Te₂SbAsI₂ (Pm); LDA (remark: doubtful: it includes the strain energy of another functional's geometry); energy relative to the composition-weighted average of TeAsI and TeSbI in their P21/m forms 9.436 meV atom⁻¹